DFT results

## HfGe2N4 [I-42d]
MS-PBEl results
remark: doubtful: the cell and its end members may not have kept one structure
energy of mixing from Hf3N4 and Ge3N4 in the I-43d structure: 74.09 meV/atom